Computed values

Within SevenNet-l3i5 (machine-learned potential), Ta2Nb3N5 (space group C2/m) (at 12 GPa) is found to have a volume of 11 Å³ per atom.
Within PBE+D3(BJ), CdI2-type MgI$_2$ (+2% (0001) biaxial strain) is found to have a hole mass (harmonic mean over directions) of 0.605 m_e, an energy relative to the unstrained cell of 4.632 meV/atom and a mean in-plane stress, positive in tension of 1.091 GPa.
Within PET-MAD-S 1.6 (machine-learned potential), cubic Ti$_4$C$_3$N (space group Pm$\bar{3}$m) (-0.8% (001) biaxial strain) is found to have an energy relative to the unstrained cell of 2.539 meV/atom and a mean in-plane stress, positive in tension of -5.076 GPa.
Within PET-OMat-S (machine-learned potential), Sr2H3I (space group P-3m1) (+1% uniaxial strain along [1-100]) is found to have a volume of 20 Å³ per atom.
Within DFT (PBE), HfSn3O8 (space group Pmmm) (+3% biaxial strain in the (010) plane) is found to have a volume of 14 Å³ per atom.
trigonal Al$_6$PAs$_2$Sb$_3$ (space group P3m1) (+2.25% biaxial strain in (0001), no Poisson relaxation) was studied in DFT (PBEsol), where its mean electron mass equals 0.19 electron masses.
monoclinic In$_4$N$_3$F$_3$ (space group C2) was studied in DFT (PBEsol), where its volume equals 14 Å³ per atom.
Within DFT (r2SCAN), monoclinic TaLi$_5$O$_5$ (space group C2/m) (remark: doubtful) is found to have a hole mass (harmonic mean over directions) of 1.843 m_e.